Task: estimate the HSE06 result for the barium lanthanum antimonide BaLaSb (I4/mmm).
Answer: theoretical band gap 0.0 eV

Task: estimate the PBEsol result for HfGe2 (P3212).
Answer: density of states within about 0.4 eV of the Fermi level 0.363 states/eV per atom

Q: What does TASK give for a Na atom occupying an Al lattice site (NaAl) in zinc blende AlN (on 1 of 27 sublattice sites)?
A: The net spin moment of the cell is 1.996 μB and the largest spin moment on one atom is 0.305 μB.

Q: What does r2SCAN+rVV10 give for a neutral Se vacancy (VSe) (site 3 of 5) in Sn2Hf3S5Se5 (P3m1) (45-atom supercell, referenced to the pure elements)?
A: The formation energy is 3.9 eV.

Q: What does HLE17 give for a neutral Nb vacancy (Vac_Nb) (site 2 of 2) in niobium tungsten vanadium sulfide Nb2WVS8 (Pmm2) (supercell size: 24 atoms) (remark: doubtful: the cells may be in different spin or electronic states, so their differences needn't come from the stated change)?
A: The density of states within about 0.4 eV of the Fermi level is 0.333 states/eV per atom and the net spin moment of the cell is 1.865 μB.

Q: What does HSE06 give for the Y-Lu-Sc-Pd compound Y2LuSc3Pd6 (Immm)?
A: The density of states within about 0.4 eV of the Fermi level is 0.509 states/eV per atom and the energy of mixing from YScPd2 and LuScPd2 in the Fm-3m structure is 0.451 meV/atom.

Q: What does r2SCAN give for Ge substituting for In in Ag3In (C2/m) (1 in 8)?
A: The lattice constant a is 5.884 Å, the lattice constant b is 5.881 Å, the lattice constant c is 8.917 Å, the mean distance from the doped site to its 12 nearest neighbours is 2.929 Å and the change in volume per atom is -0.582 %.

Q: What does r2SCAN give for a neutral Al-on-Pt antisite in Pt2CuAl6 (Immm) (36-atom cell)?
A: The density of states within about 0.4 eV of the Fermi level is 0.344 states/eV per atom.

Task: estimate the r2SCAN+rVV10 result for SrCF (010) (C2/m) (slab thickness = 4.1 Å).
Answer: electron affinity 1.3 eV

Q: What does r2SCAN give for a Pt atom occupying an Ag lattice site (PtAg) (site 2 of 8) in Ag-Cu-In compound Ag8CuIn5 (P3m1) (doped with 12.5% platinum)?
A: The density of states within about 0.4 eV of the Fermi level is 0.329 states/eV per atom.

Task: estimate the r2SCAN+D3(BJ) result for a sheet of HfPt2S2Se4 (C2/m) (1 layer).
Answer: ionization potential 5.8 eV

Task: estimate the r2SCAN+SOC result for the (100) surface plane of Mg-In compound Mg5In (Amm2) (slab thickness = 6.5 Å).
Answer: density of states within about 0.2 eV of the Fermi level 0.522 states/eV per atom

Task: estimate the HSE06 result for marcasite-type NiSe2 (100) (slab thickness = 9.7 Å).
Answer: density of states within about 0.2 eV of the Fermi level 0.495 states/eV per atom

Task: estimate the r2SCAN result for Te substituting for In in wurtzite InP (P63mc) (1 in 24).
Answer: lattice constant a 4.186 Å, lattice constant c 6.863 Å, mean distance from the doped site to its 4 nearest neighbours 2.773 Å and change in volume per atom 1.139 %

Task: estimate the PBEsol result for the neutral Ac self-interstitial (Ac_i) in AcOBr (P4/nmm) (supercell size: 24 atoms).
Answer: net spin moment of the cell 1 μB and largest spin moment on one atom 0.130 μB

Q: What does r2SCAN give for the (11-20) surface plane of Ca-Ag-In-Ga compound Ca4Ag2InGa (R-3m) (slab thickness = 5.2 Å)?
A: The work function is 3.0 eV.

Q: What does PBEsol give for the silver copper fluoride AgCuF6 (R-3)?
A: The largest spin moment on one atom is 0.613 μB.

Task: estimate the PET-OMat-S (machine-learned potential) result for the (100) surface plane of Ta-Co-Al compound TaCo2Al5 (I4/mmm) (slab thickness = 7.8 Å).
Answer: surface energy 2.0 J/m²

Task: estimate the MACE-MPA-0 (machine-learned potential) result for Sn2Hg3RbCsS8 (P1) (remark: doubtful: it relaxed to a cell whose proportions differ from the given one's by over 8%).
Answer: formation energy -0.5 eV per atom

Q: What does MS-PBEl give for Mg3S2Se (100) (Immm) (slab thickness = 3.7 Å)?
A: The surface energy is 0.6 J/m².

Q: What does HSE06 give for CuAlSnSe4 (Imma)?
A: The theoretical widest gap near the Fermi level is 0.805 eV and the theoretical gap between filled and empty levels is 0.805 eV.
As measured, CuAlSnSe4 (tetragonal) has a band gap of 1.9 eV.

Q: What does N12-SX give for the (100) surface plane of cesium magnesium chloride Cs2MgCl4 (I4/mmm) (slab thickness = 5.1 Å) (remark: doubtful: it includes the strain energy of another functional's geometry)?
A: The surface energy is 0.1 J/m².

Q: What does r2SCAN give for a (110)-cut slab of Ga-Sn-Bi compound GaSnBi (approx. thickness 12 Å, Zn instead of the outermost Ga)?
A: The theoretical band gap is 0.0 eV.

Q: What does r2SCAN give for the Co-Pt-Ni compound CoPt5Ni6 (Immm)?
A: The formation energy is -0.1 eV per atom.